When a gallium-on-zirconium substitution paired with a nitrogen-on-oxygen substitution (Ga_{Zr}–N_{O}) in monoclinic zirconia (charge +1, spin 1/2, on the O site with 3 Zr at a mean 2.09 Å, about C1 symmetry, nucleus: Zr with 7 O at 2.01 to 2.38 Å and 1 N at 2.95 Å, 2.95 Å from the atom with the most spin) is calculated with DD-PBE0 on HSE06 geometries (remark: this charge is never the stable one; the isotropic part lacks core polarization), the Zr-91 spin-dipolar hyperfine constant A_dip (A∥ = A_iso + 2A_dip) is -1.78 MHz.